DFT results

With r2SCAN+rVV10, we obtain for SiH2Cl2 adsorbed on bare AlN(10-10) (coverage 1.08 per nm², reacted: split into SiH2Cl (on Al and N) and Cl (on Al), 1 Si-Cl bond opened) (remark: not checked against measurements; other products may be lower) a reactive adsorption energy E$_{ads}$ vs. gas-phase adsorbate (more negative = stronger binding) of -3.96 eV.

Calculations on CH3C(CH2)CH3 adsorbed on W(110) with rev-vdW-DF2 (remark: this method missed its lab check on binding energies) yield a G$_{ads}$ (harmonic), 10 Pa, 200 °C of -0.43 eV, a G$_{ads}$ (harmonic), 10 Pa, 300 °C of -0.15 eV and a G$_{ads}$ (harmonic), 10 Pa, 400 °C of 0.12 eV.